Simulation summary

[MACE-MPA-0 (machine-learned potential)] trigonal ordered Sc0.5Ga0.5N in P3m1: V/N = 13.1 Å3/atom